Th2Pd3Ge4 in Amm2 by PBEsol => mean linear thermal expansion coefficient at room temperature (full QHA, PBEsol) 12.5 ppm/K, degree of compensation of positive thermal expansion by NTE modes at room temperature, calculated with PBEsol 0.0 %
Th5BBi3 in P6_3/mcm, no. 193 by PBEsol => mean linear thermal expansion coefficient at room temperature (full QHA, PBEsol) 10.3 ppm/K, degree of compensation of positive thermal expansion by NTE modes at room temperature, calculated with PBEsol 0.0 %, PBEsol thermal expansion mismatch with 8 × 10⁻⁶/K (average linear coefficient from 300 to 1000 K) 2.2 ppm/K
Hf2ZrSnN in Cmcm, no. 63 by PBEsol, fully quasi-harmonic => mean linear thermal expansion coefficient at room temperature (full QHA, PBEsol) 8.3 ppm/K
antiperovskite Sm3SnC by PBEsol, fully quasi-harmonic => mean linear thermal expansion coefficient at room temperature (full QHA, PBEsol) 7.9 ppm/K